Computed values

[DFT (r2SCAN)] near-interface Si dangling bond (N3 backbonds) + SH, Si₃N₄ on polar GaN, a-Si₃N₄/GaN(0001̄) N-face, interface 2, 1.0 Å into the a-Si₃N₄ (remark: one site in one model; a lower structure may be missing; the passivant also bonds to other atoms; the passivant doesn't stay bonded at the defect; the defect moves or rebonds away from this site; a nearby site is lower; a lower state of another sort isn't counted; the same calculation in HSE06 missed its lab check): +2/0 CTL relative to the GaN VBM = 1.66 eV
[DFT (r2SCAN)] oxygen vacancy near the SiO₂/GaN(11̄00) interface, 3.9 Å deep in the a-SiO₂ layer measured from interface 1, bonded to 2 Si (remark: one site in one model; a metastable level in HSE06; the same calculation in HSE06 missed its lab check): +2/+1 CTL relative to the GaN VBM = 0.81 eV
[hybrid DFT (HSE06)] Si on Ga's site with added H near the interface of Al2O3 on GaN(0001), distance from interface 1 0.9 Å, within GaN, (0001) Ga-face in contact with Al₂O₃ (remark: one site in one model; a metastable level; the passivant doesn't stay bonded at the defect; this method missed its lab check): +1/0 CTL relative to the GaN VBM = 1.08 eV